DFT results

## K3InI4 in I4/mmm, +1% uniaxial strain along [100]
mTASK results
calculated direct gap Eg,dir: 3.814 eV

## MnV3P2 in I4mm
LAK results
remark: doubtful: it includes the strain energy of another functional's geometry
ΔHf: -0.66 eV atom⁻¹

## HfNb₃N₄ in #25
DFT (PBEsol) results
remark: without LO-TO splitting
highest phonon wavenumber at q = 0 (without LO–TO splitting): 656 cm^-1

## BaMgPt₂In in #119
SCAN results
ΔHf: -0.91 eV atom⁻¹